Calculated properties

We ran AM05 on La₂CuAuZn₄Ge₂ (No. 38) (remark: doubtful: it includes the strain energy of another functional's geometry) and found that its mixing enthalpy with respect to I4mm LaAuZn₂Ge and I4mm LaCuZn₂Ge is -2.647 meV atom⁻¹.